Computed values

At the MACE-MPA-0 (machine-learned potential) level, Li2ScTaRh4 (R-3m) shows a G_VRH of 55.39 GPa, an aggregate Young's modulus Y (VRH) of 147.0 GPa, an elastic stiffness coefficient c11 of 226.2 GPa, an elastic stiffness coefficient c12 of 109.8 GPa, an elastic stiffness coefficient c13 of 94.75 GPa and an elastic stiffness coefficient c33 of 225.4 GPa.

According to PBE+D3(BJ), In2GaSb2As (Imm2) (remark: doubtful) has a G_VRH of 24.38 GPa, an aggregate Young's modulus Y (VRH) of 62.32 GPa, a Poisson's ratio (Voigt–Reuss–Hill average) of 0.278, a Vickers hardness (empirical model) of 3.681 GPa, a longitudinal wave velocity of the polycrystalline aggregate of 3.791 km/s and a polycrystalline transverse sound velocity of 2.102 km/s.

According to PET-MAD-S 1.6 (machine-learned potential), WTa3Si4 (Pmm2) (remark: doubtful: it relaxed to a cell whose proportions differ from the given one's by over 8%) has a G_VRH of 65.49 GPa and an aggregate Young's modulus Y (VRH) of 175.7 GPa.

At the rigid-ion Morse (force field) level, ordered Ge0.5Si0.5O2 (F-43m) shows a G_VRH of 41.05 GPa, an aggregate Young's modulus Y (VRH) of 110.9 GPa, an elastic stiffness coefficient c11 of 152.5 GPa, an elastic stiffness coefficient c12 of 109.0 GPa, an elastic stiffness coefficient c44 of 62.67 GPa and a Poisson's ratio (Voigt–Reuss–Hill average) of 0.350.

According to GGA-PBE, ordered In0.5Al0.5Sb (P3m1) has a G_VRH of 23.39 GPa, an aggregate Young's modulus Y (VRH) of 59.05 GPa, an elastic stiffness coefficient c11 of 75.28 GPa, an elastic stiffness coefficient c12 of 27.95 GPa and an elastic stiffness coefficient c13 of 19.54 GPa.

According to PET-OMat-S (machine-learned potential), YReRh2Si2 (Cmmm) has a G_VRH of 93.54 GPa, an aggregate Young's modulus Y (VRH) of 239.3 GPa, a Poisson's ratio (Voigt–Reuss–Hill average) of 0.279, a longitudinal wave velocity of the polycrystalline aggregate of 5.814 km/s, a polycrystalline transverse sound velocity of 3.218 km/s and a Debye temperature derived from elastic moduli of 419.6 K.

At the SevenNet-0 (machine-learned potential) level, Sr2SnPbO6 (P4mm) shows a G_VRH of 53.18 GPa, an aggregate Young's modulus Y (VRH) of 136.5 GPa, an energy relative to the Pmm2 phase of -0.42 meV per atom, a Poisson's ratio (Voigt–Reuss–Hill average) of 0.283, a longitudinal wave velocity of the polycrystalline aggregate of 5.156 km/s and a polycrystalline transverse sound velocity of 2.835 km/s.

According to GGA-PBEsol, K3Mo2O7Cl (P6_3/mmc) has a G_VRH of 10.88 GPa, an aggregate Young's modulus Y (VRH) of 28.90 GPa, an elastic stiffness coefficient c11 of 36.07 GPa, an elastic stiffness coefficient c12 of 18.76 GPa and an elastic stiffness coefficient c13 of 18.11 GPa.

According to GFN1-xTB (tight binding), PbSi2N4 (Pm) has a G_VRH of 56.91 GPa and an aggregate Young's modulus Y (VRH) of 147.9 GPa.

At the PBE+D3(BJ) level, FeOCl-type zirconium nitride chloride shows a G_VRH of 31.18 GPa, an aggregate Young's modulus Y (VRH) of 75.11 GPa and a Poisson's ratio (Voigt–Reuss–Hill average) of 0.205.

At the SevenNet-l3i5 (machine-learned potential) level, ZrTi6N7 (C2/m) shows a G_VRH of 140.8 GPa and an aggregate Young's modulus Y (VRH) of 362.3 GPa.

According to PET-OMAD-S+D3(BJ) (machine-learned potential), CdZnBr2I2 (Pmm2) has a G_VRH of 7.99 GPa, an aggregate Young's modulus Y (VRH) of 21.16 GPa and a Poisson's ratio (Voigt–Reuss–Hill average) of 0.324.

At the GGA-PBE level, pyrite-type platinum diarsenide shows a G_VRH of 83.28 GPa, an aggregate Young's modulus Y (VRH) of 206.8 GPa, an elastic stiffness coefficient c11 of 287.4 GPa, an elastic stiffness coefficient c12 of 56.52 GPa, an elastic stiffness coefficient c44 of 66.78 GPa and a Poisson's ratio (Voigt–Reuss–Hill average) of 0.242.

According to PET-OMAD-S (machine-learned potential), ScPdSb (F-43m) (in the unit cell of ScNiSb) has a G_VRH of 59.24 GPa, an aggregate Young's modulus Y (VRH) of 160.6 GPa, an elastic stiffness coefficient c11 of 251.2 GPa, an elastic stiffness coefficient c12 of 152.4 GPa, an elastic stiffness coefficient c44 of 66.87 GPa and a Poisson's ratio (Voigt–Reuss–Hill average) of 0.356.

According to PET-OMat-S (machine-learned potential), TiFe2 (C2/m) (remark: not the ground state) has a G_VRH of 60.98 GPa, an aggregate Young's modulus Y (VRH) of 160.2 GPa, a largest normal-mode wavenumber at the simulation cell's Brillouin-zone center of 283.5 cm⁻¹, a Poisson's ratio (Voigt–Reuss–Hill average) of 0.314, a longitudinal wave velocity of the polycrystalline aggregate of 5.724 km/s and a polycrystalline transverse sound velocity of 2.982 km/s.

At the r²SCAN level, hexagonal cadmium telluride (relaxed from Cmc2_1) shows a G_VRH of 13.64 GPa, an aggregate Young's modulus Y (VRH) of 36.79 GPa, an elastic stiffness coefficient c11 of 59.72 GPa, an elastic stiffness coefficient c12 of 33.32 GPa and an elastic stiffness coefficient c13 of 27.06 GPa. Experimentally, CdTe (F-43m) has a shear modulus of 14.2 GPa and a Young's modulus of 36.5 GPa.